Computed values

At the HSE06 level, InGaBAlP4 (Pm) (-1.2% uniaxial strain along [001]) shows a lowest optical-branch frequency at the BZ center (negative for an imaginary mode) of 68.37 cm⁻¹.

At the PET-MAD-S 1.6 (machine-learned potential) level, intermetallic CrRu₂Zn (Fm-3m, No. 225) (at 10 GPa) shows a lowest optical-branch frequency at the BZ center (negative for an imaginary mode) of 152.1 cm⁻¹.

At the SevenNet-0 (machine-learned potential) level, intermetallic VPt₂Ni₂ (C2/m, No. 12) (remark: doubtful: it relaxed to a cell whose proportions differ from the given one's by over 8%) shows a lowest optical-branch frequency at the BZ center (negative for an imaginary mode) of 102.5 cm⁻¹.

At the HSE06 level, strontium gold germanide (Sr₂Au₃Ge) (R-3m, No. 166) (+1.5% biaxial strain in the (0001) plane, other dimensions held) shows a lowest optical-branch frequency at the BZ center (negative for an imaginary mode) of 26.44 cm⁻¹.

According to r2SCAN, CdHgSeTe (R3m) (+1% biaxial strain in the (0001) plane) has a lowest optical-branch frequency at the BZ center (negative for an imaginary mode) of 19.62 cm⁻¹.

At the rVV10 level, cobalt bromide (CoBr₃) (C2/m, No. 12) shows a lowest optical-branch frequency at the BZ center (negative for an imaginary mode) of 75.42 cm⁻¹.

According to PBEsol, cobalt aluminum silicide (Co₂AlSi₂) (P-3m1, No. 164) (+1% biaxial strain in the (0001) plane) has a lowest optical-branch frequency at the BZ center (negative for an imaginary mode) of 206.5 cm⁻¹.

At the SevenNet-0 (machine-learned potential) level, LuAgOS (Cmme, No. 67) shows a lowest optical-branch frequency at the BZ center (negative for an imaginary mode) of -28.47 cm⁻¹.

At the PET-OMAD-S (machine-learned potential) level, intermetallic Pd₃Cu (Pmmm, No. 47) shows a lowest optical-branch frequency at the BZ center (negative for an imaginary mode) of 92.83 cm⁻¹.

At the PBEsol level, CdSnSeTe (R-3m, No. 166) (on the lattice of PbSnSeTe) shows a lowest optical-branch frequency at the BZ center (negative for an imaginary mode) of -45.75 cm⁻¹.

According to PBEsol, lithium aluminum oxide (Li₅AlO₄) (P2/m, No. 10) has a lowest optical-branch frequency at the BZ center (negative for an imaginary mode) of 235.1 cm⁻¹, an average high-frequency dielectric constant of 3.152, a Tr(κ_L)/3 at 300 K of 5.605 W m⁻¹ K⁻¹, an isotropic average of the lattice thermal conductivity tensor at 300 K in the absence of isotopic disorder of 5.650 W m⁻¹ K⁻¹ and a long-wavelength index of refraction (isotropic average) of 1.776.

At the r2SCAN level, yttrium copper antimonide (YCu₃Sb₂) (P-3m1, No. 164) (remark: doubtful) shows a lowest optical-branch frequency at the BZ center (negative for an imaginary mode) of 44.24 cm⁻¹.